Crystal  Symmetry  Method  Minimum optical phonon frequency ω_min at the Γ point (imaginary modes negative) [cm⁻¹]
Y3Ge2  R-3m  BEEF-vdW  65.82